quartz (SiO2) [P3221]
functional: BKS (force field)
energy difference ΔE with respect to the C2221 phase: -67.92 meV/atom